DFT results

gas-phase Cp protonolysis RuEtCp(CO)2 + PH₃ → Ru(C₂H₅)(PH₂)(CO)₂ + CpH
functional: ωB97X-D3(BJ)
molar activation entropy from infinitely separated reactants along the singlet reaction path at 1 bar and 298 K: -148.0 J/(mol K)
change in zero-point energy on going from the free reactants to the singlet transition state: -4.5 kJ mol⁻¹

abstraction reaction Ni(TMEDA)Cl₂ + NH₂ -> Ni(CH₃N(CH₂)CH₂CH₂N(CH₃)CH₃)Cl₂ + NH₃ (gas phase), tmeda: tetramethylethylenediamine
functional: ωB97X-D3(BJ) (ωB97X-V for some structures)
remark: spin-contaminated
S(TS) − S(separated reactants) at 298 K and 1 bar on the doublet spin surface: -171.7 J/(mol K)
ZPE contribution to ΔH‡ relative to the separated reactants on the doublet surface: 1.5 kJ mol⁻¹

gas-phase oxidative addition of CH₃OH to CoCl₂ to form CoH(CH₃O)Cl₂
functional: ωB97X-D3(BJ)
S(TS) − S(separated reactants) at 298 K and 1 bar on the doublet spin surface: -146.4 J/(mol K)
ZPE contribution to ΔH‡ relative to the separated reactants on the doublet surface: -7.3 kJ mol⁻¹

gas-phase oxidative addition Mo(EtCp)2 + H2O → MoH(EtCp)2(OH)
functional: ωB97X-D3(BJ)
ΔS‡(298 K, 1 bar) from separated reactants on the triplet surface: -146.3 J/(mol K)
zero-point vibrational energy (ZPVE) contribution to the enthalpy of activation from the isolated reactants on the triplet surface: -2.7 kJ mol⁻¹

SiBr₂(OH)₂ + H₂O → SiBr(OH)₃ + HBr (gas-phase protonolysis)
functional: ωB97X-D3(BJ)
molar activation entropy from infinitely separated reactants along the singlet reaction path at 1 bar and 298 K: -171.1 J/(mol K)
change in zero-point energy on going from the free reactants to the singlet transition state: 8.6 kJ mol⁻¹

the gas-phase abstraction Sc(MeCp)3 + CH3 → Sc(cyclo[C(CH2)CHCHCHCH])(MeCp)2 + CH4
functional: ωB97X-D3(BJ)
S(TS) − S(separated reactants) at 298 K and 1 bar on the doublet spin surface: -139.9 J/(mol K)
ZPE contribution to ΔH‡ relative to the separated reactants on the doublet surface: -1.7 kJ mol⁻¹

TiBr₃Cl + HCl → TiBr₂Cl₂ + HBr (gas-phase protonolysis)
functional: ωB97X-D3(BJ)
molar activation entropy from infinitely separated reactants along the singlet reaction path at 1 bar and 298 K: -130.7 J/(mol K)
change in zero-point energy on going from the free reactants to the singlet transition state: -3.9 kJ mol⁻¹